crystal; symmetry; system; method; remark; result
bare Cu(111); -; ordered monolayer of the thiol C10H5F17S (R-SH → RS* + ½ H2, R = 1H,1H,2H,2H-perfluorodecyl), 3.64 molecules per nm², 2 per cell; rev-vdW-DF2; without the metal adatoms that real thiolates bind; "number of gauche bonds in the tails 1 per cell; mean number of bonds to the surface 3 per molecule; mean bond length from the molecule's S to the surface's Cu 2.48 Å"
ZrO2(-111) (monoclinic phase, bare surface); -; reaction Zr* + CH3OH(g) → Zr(OCH3)* + H* (on O) at a top Zr atom (originally bonded to 6 O), 1.33 nm² cell; rev-vdW-DF2//r2SCAN+rVV10; not checked against measurements; reaction energy of the ligand's uptake -1.53 eV
a-InGaZnO4 obtained at a quenching rate of 270 K ps⁻¹; -; O atom (neighbours In at 2.05 Å (which has 5 O), Zn at 2.09 Å (5 O), In at 2.11 Å (5 O), In at 2.45 Å (6 O)), defect-free, quenched sample 6; HSE06 ΔSCF on r2SCAN geometries; "not checked against measurements; a learned potential made the glass"; core-level O 1s binding-energy shift (relative to its element's mean in the defect-free film) -0.47 eV
interstitial oxygen in amorphous indium zinc oxide (In:Zn = 1:5); -; mean over sites, Fermi level at the conduction band minimum, against ½O2; r²SCAN; "a learned potential made the glass; not checked against measurements, and a related check on crystals missed"; "formation energy (charge 0) 0.63 eV; formation energy (charge -2) -0.45 eV"
single Ir atom on freestanding 1T-PtS2 monolayer with one S vacancy in the top S layer; -; -; HSE06+rVV10 on r2SCAN+rVV10 geometries; "not checked against measurements; from below, a trap on the path costs more to leave"; "barrier to pass through the sheet from where it lands (from above) 2.58 eV; barrier to pass through the sheet from where it lands (from below) 0.80 eV"
TaN; P-6m2; WC-type structure, in shear on (10-11) along [-12-10], other stresses relaxed; r²SCAN; -; "distance between the Ta-N neighbours that the load stretches most (at 17.5% shear strain) 2.533 Å; distance between the Ta-N neighbours that the load stretches most (at 21% shear strain) 2.656 Å"
gas-phase dissociation S(OH)(OiPr)⁻ (rearranged) → S(OiPr) + OH⁻; -; -; ωB97M-V//ωB97X-D3(BJ); not checked against measurements; dissociation energy at 0 K 2.58 eV
polar tetragonal (P4mm) PbTiO3(001) slab between the (001) faces of two short-circuited platinum electrodes; -; 17 cation planes thick, ending in PbO, fcc Pt strained to fit the film, abrupt single-domain model, with La in place of all the outermost cations at its top interface, polarized away from the top interface, planes counted from the interface that the polarization points away from; r2SCAN+rVV10; not checked against measurements; "density of states at the Fermi level in cation plane 13 0.00029 per eV per cation; density of states at the Fermi level in cation plane 14 0.00050 per eV per cation; density of states at the Fermi level in cation plane 15 0.0037 per eV per cation; density of states at the Fermi level in cation plane 16 0.013 per eV per cation; density of states at the Fermi level in cation plane 17 0.067 per eV per cation"